| compound | symmetry | case | functional | remark | diffusion activation energy Q along the a axis, defect formation plus migration, stoichiometric composition at 300 °C [eV] | defect formation energy plus migration barrier along the c axis, stoichiometric crystal at 300 °C [eV] |
|---|---|---|---|---|---|---|
| iridium monosilicide (IrSi) | Pnma | Ir_i center | r2SCAN | this method missed its lab check on diffusion in compounds; the perfect crystal would probably distort at 0 K; a lower path may exist; the crystal distorts easily, so it may depend on the cell; may not be converged with the cell's size | 4.16 | 4.16 |